DFT results

diamond cubic Si, interstitial hafnium (Hf(i)), charge 0, spin 1, about C3v symmetry, nucleus: Hf with 10 Si at 2.47 to 2.82 Å, part of the defect and with the most spin; DD-PBE0 on HSE06 geometries (remark: hardly checked against measurements for such a metal; the ground state is unsure; sensitive to the k-mesh; rough, as it's sensitive to the k-mesh; the orbital term is left out, and may be large; the isotropic part lacks core polarization); isotropic hyperfine coupling constant of ¹⁷⁷Hf: 0.27 MHz; ¹⁷⁷Hf anisotropic hyperfine parameter b (A∥ = a + 2b): -1.89 MHz
reactant complex of the gas-phase ligand exchange Ir(acac)(CO)2 + BCl3 → IrCl(CO)2 + BCl2OC(CH3)(CHC(CH3)(O)), singlet; acac: acetylacetonate; PW6B95-D3(BJ)//ωB97X-D3(BJ) (remark: not checked against measurements); H − H(separated reactants) at 298 K: -9.2 kJ/mol
V in Im-3m, (001) top surface, current in that plane and perpendicular to [100], single crystal with fully diffuse surfaces; r2SCAN + a Boltzmann size-effect model (remark: the mean free path is too short for Boltzmann transport to be reliable); ρ_film (5 nm, 295 K): 33.4 micro-ohm cm; ρ_film (10 nm, 295 K): 31.3 micro-ohm cm; ρ_film (20 nm, 295 K): 30.4 micro-ohm cm
amorphous 1:3:6 indium-gallium-zinc oxide, O atom (bonded to 1 In, 1 Ga and 2 Zn; 3.00 Å from the defect) at an O vacancy (charge 0; the missing O was bonded to 1 Ga and 2 Zn; nearest metals Ga at 1.5 Å, Zn at 1.6 Å, Zn at 2.6 Å, Ga at 2.9 Å and Zn at 3.7 Å); r2SCAN (remark: not checked against measurements; a learned potential made the glass; includes a lasting rearrangement of the glass; with the core hole its sign may differ); initial-state O 1s core-level binding energy shift relative to the O average in the defect-free film: 0.60 eV; initial-state O 1s core-level binding energy shift relative to the same atom in the defect-free structure: 0.14 eV